Calculated properties

PuAcO5H in C2/c; r2SCAN meta-GGA; total magnetic moment per atom 0.00 μB per atom
La4MnOSe6 in P63mc; r2SCAN meta-GGA; total magnetic moment per atom 0.00 μB per atom
KLiZrTe3 in P21/m; r²SCAN+rVV10; b-axis electron effective mass 0.29 m_e; electron effective mass along [100] 1.7 m_e
Ba2Au3In4Sb in P-4m2; r2SCAN meta-GGA; principal EFG component Vzz at the Ba site -3.69 ×10²¹ V/m²; asymmetry parameter η of the Ba EFG tensor 0.37; magnitude of e²qQ/h at the Ba site 21.1 MHz; max. NQR freq. (Ba) 10.8 MHz; principal EFG component Vzz at the Sb site -18.3 ×10²¹ V/m²; asymmetry parameter η of the Sb EFG tensor 0.00
Cu11Y6O24 in P-1; r2SCAN meta-GGA; depth of the opposite-spin VBM below the overall VBM 0.65 eV; absolute difference between majority- and minority-spin CBM energies 0.08 eV
Zn6AuPt2 in C2/m; r2SCAN meta-GGA; volume-normalised absorption cross-section of a small spherical particle in water over 400–700 nm 19 μm²/μm³; volume-normalised absorption cross-section of a small spherical particle in water over 700–1350 nm 3.6 μm²/μm³
FeCeCaN3 in P21/m; r2SCAN meta-GGA; E_f -0.98 eV per atom
GaPd6Ba2Sb in R-3m; r2SCAN meta-GGA; volume 23.4 Å^3/atom
Tl4LiRb3Cl8 in C2/m; r²SCAN+rVV10; calculated band gap including spin-orbit coupling 3.11 eV
K2RbCsOCl2 in I4mm; r²SCAN+rVV10 shifted to the HSE06 gap; static refractive index n(0) 1.61; clamped-ion dielectric permittivity ε(∞) 2.58; n(589 nm) 1.65; optical birefringence (λ → ∞) 0.087; birefringence at 589 nm 0.116; photon energy hν at the 1 per micron onset of direct absorption 2.67 eV
AlSr2Ge3 in Fmmm; r2SCAN meta-GGA; PDOS(EF) of strontium 4d orbitals per eV per atom of Sr 0.39; PDOS(EF) of aluminum 3p orbitals per eV per atom of Al 0.31; PDOS(EF) of germanium 4s orbitals per eV per atom of Ge 0.12; PDOS(EF) of germanium 4p orbitals per eV per atom of Ge 0.32
HoPr2K3O6 in C2/m; r2SCAN meta-GGA; shortest Ho–O distance 2.31 Å; shortest Pr–O distance 2.43 Å; shortest K–O distance 2.77 Å
Cu3NbTe2S2 in Cmm2; r2SCAN meta-GGA; principal EFG component Vzz at the S site -4.80 ×10²¹ V/m²; asymmetry parameter η of the S EFG tensor 0.08; magnitude of e²qQ/h at the S site 8.06 MHz; max. NQR freq. (S) 4.03 MHz
ZnV2O10P2 in Fdd2; r²SCAN+U; E_f -2.35 eV per atom
NiRuGaAl in F-43m; r2SCAN meta-GGA; ε2^inter(0.5 eV) 44; ε2^inter(0.75 eV) 31; ε2^inter(1 eV) 24; ε2^inter(1.25 eV) 21; ε2^inter(1.5 eV) 18; ε2^inter(2 eV) 17
LiSnO5As in C2/c; r²SCAN+SOC; spin splitting ΔEVB 0.00 meV; α (VB spin splitting) 0.00 eV Å; conduction band spin-splitting energy 0.00 meV; SOC-induced spin-splitting parameter α (conduction band) 0.00 eV Å